{"formula": "MgNbGa2", "sg": "P4/mmm", "xc": "r²SCAN", "ΔEf [eV atom⁻¹]": -0.2}